Calculated properties

| Formula | Symmetry | System | Functional | Remark | Total spin magnetic moment of the cell [μB] | Largest local magnetic moment (spin contribution) [μB] |
|---|---|---|---|---|---|---|
| SnSiGe2 | P3m1 | In substituting for Si (site 3 of 3), 1 in 9 | HSEsol | doubtful | 0.009 | 0.001 |
| Mg2SSe | No. 160 | neutral H_{i}, 32-atom host supercell | PBEsol | - | 1 | 0.478 |